DFT results

We ran PBE on TiCo (space group Pm-3m) (remark: not the ground state; doubtful) and found that its net spin moment is 0.43 μB/atom.
We ran PBEsol on TiSiC2 (space group P3m1) ((0001) biaxial strain, ε = -1.5%) (remark: doubtful) and found that its relative permittivity εr (electronic contribution, averaged over directions) is 13.02 and its directionally averaged long-wavelength refractive index is 3.609.
When SnC3O8 (space group C2) is calculated with PBEsol (remark: doubtful), the directionally averaged hole effective mass (harmonic mean) is 3.567 mₑ.
We ran PBE on GeSnBr2I2 (space group R3m) (+2.4% strain along the [1-100] axis, no transverse cell relaxation) and found that its directionally averaged hole effective mass (harmonic mean) is 1.622 mₑ.